Simulation summary

| Crystal | System | Theory | Remark | Result |
|---|---|---|---|---|
| the aqueous oxidation of the Ga-P bond of Ga(OH)2(H2O)-PH2 (a cluster model of GaP) by Br2 | 3 further explicit waters, etchant at 1 mol/L, multistep oxidation | LC-ωPBE-D3(BJ)/SMD//B3LYP-D4 | this method missed its lab check; rough, as its top isn't a saddle; the metal has fewer neighbors than in many solids, so may react far more easily than its film; the metal may hold too few waters; ωB97M-V's barriers on metals are below measured ones | maximum Gibbs energy rise from the reactants or any minimum to a later transition state at 25 °C 9.6 kJ/mol; common logarithm of the transition-state theory (TST) rate per bond per second in 1 molar etchant at 25 °C 11.1 |
| cleavage of the Ta–O bond by aqueous HF2⁻ in the TaO(OH)2-OTaO(OH)2 cluster model of Ta2O5 | microsolvated with 1 extra explicit H₂O, c(etchant) = 1 mol L⁻¹, new group adds to the metal first | ωB97M-V/C-PCM//B3LYP-D4 | this method missed its lab check; the metal has fewer neighbors than in many solids, so may react far more easily than its film; the metal may hold too few waters; with so few waters the barrier may be far off; ωB97M-V's barriers on metals are below measured ones; forms with a further bridge, which can be much lower, were left out | maximum Gibbs energy rise from the reactants or any minimum to a later transition state at 25 °C 77.8 kJ/mol; common logarithm of the transition-state theory (TST) rate per bond per second in 1 molar etchant at 25 °C -0.8 |
| GeF3-NH2 + HF2⁻ reaction in water (Ge–N cleavage, cluster model of an oxidized Ge nitride surface) | with 3 extra explicit water molecules and 1 M etchant, via an associative route other than the lowest route identified | ωB97M-V/C-PCM//B3LYP-D4 | this method missed its lab check; rough, as a constrained structure stands in for a saddle | maximum Gibbs energy rise from the reactants or any minimum to a later transition state at 25 °C 85.3 kJ/mol |
| aqueous-phase reaction of H2O with SiH(SiH3)2-SiH3 (Si cluster model) that breaks the Si-Si bond | extra explicit H2O: 6, medium: pure water, mechanism: associative | PBE0-D3(BJ)/SMD//B3LYP-D4 | this method missed its lab check | maximum Gibbs energy rise from the reactants or any minimum to a later transition state at 25 °C 131.9 kJ/mol; base-10 logarithm of the per-bond Eyring rate (s⁻¹) in neat water at 25 °C -10.3 |
| the aqueous cleavage of the Hf-O bond of HfF3-OSi(OH)3 (a cluster model of a silicate of Hf) by HF with H3O⁺ | 3 further explicit waters, etchant at 1 mol/L, its parts already together, an alternative to the lowest path found, a path on which the metal first binds the new group | ωB97M-V/C-PCM//B3LYP-D4 | this method missed its lab check; the metal has fewer neighbors than in many solids, so may react far more easily than its film; the metal may hold too few waters; ωB97M-V's barriers on metals are below measured ones; forms with a further bridge, which can be much lower, were left out | maximum Gibbs energy rise from the reactants or any minimum to a later transition state at 25 °C 24.5 kJ/mol |
| the aqueous cleavage of the Si-N bond of Si(NHSiH3)2F-NHSiH3 (a cluster model of silicon nitride) by water (helped by H2SO4) | 3 further explicit waters, etchant at 1 mol/L, its parts already together, an alternative to the lowest path found, associative path | ωB97M-V/C-PCM//B3LYP-D4 | this method missed its lab check; rough, as a constrained structure stands in for a saddle; ωB97M-V's Si-N barriers are far below those from measured etch rates | maximum Gibbs energy rise from the reactants or any minimum to a later transition state at 25 °C 49.5 kJ/mol |
| reaction of HF with Zr(OH)3–OZr(OH)3 (model compound for ZrO2) that cleaves the Zr–O linkage in aqueous solution | 6 additional explicit H₂O, etchant at 1 mol L⁻¹, path starting with binding of the new group at the metal center | r2SCAN-D4/SMD//B3LYP-D4 | this method missed its lab check; the vibrations don't confirm a saddle; the metal has fewer neighbors than in many solids, so may react far more easily than its film; the metal may hold too few waters; ωB97M-V's barriers on metals are below measured ones; forms with a further bridge, which can be much lower, were left out | maximum Gibbs energy rise from the reactants or any minimum to a later transition state at 25 °C 40.5 kJ/mol; common logarithm of the transition-state theory (TST) rate per bond per second in 1 molar etchant at 25 °C 5.7 |
| the aqueous cleavage of the Si-N bond of Si(NHSiH3)(NH2)2-NHSiH3 (a cluster model of silicon nitride) by HO2⁻ (keeping its O-O bond) | 3 further explicit waters, etchant at 1 mol/L, associative path | ωB97M-V/C-PCM//B3LYP-D4 | this method missed its lab check; ωB97M-V's Si-N barriers are far below those from measured etch rates | maximum Gibbs energy rise from the reactants or any minimum to a later transition state at 25 °C 56.2 kJ/mol; common logarithm of the transition-state theory (TST) rate per bond per second in 1 molar etchant at 25 °C 2.9 |